Calculated properties

GGA-PBE gives AlAs3BGa [P3m1] (+1.6% equibiaxial strain in (0001), other strain components zero) a lowest Γ-point phonon frequency excluding acoustic modes (imaginary reported as negative) of 61.71 cm^-1.